DFT results

We ran DFT-PBE on the (11-20) surface of AlTaCSi in R3m (9.2 Å film) and found that its work function φ is 4.08 eV.
We ran DFT-PBE on the (010) surface of alpha-zirconium monosilicide (5.7 Å thick layer) and found that its work function φ is 3.74 eV.
In the lab, PtSi (Pnma) shows a work function of 5.4 eV (300 K). When the (100) surface of orthorhombic platinum silicide (5.6 Å thick layer) is calculated with revPBE, the work function φ is 5.08 eV.
When the (001) surface of MnP-type chromium monophosphide (11.8 Å thick layer) is calculated with DFT (r2SCAN) (remark: doubtful), the work function φ is 4.90 eV.